| Crystal | Symmetry | System | Theory | ε(0) |
|---|---|---|---|---|
| InPS3Se | No. 1 | -1.5% axial strain in the [001] direction | DFT-r2SCAN | 8.8 |
| SrSiF6 | Fm-3m | - | DFT-PBEsol | 4.2 |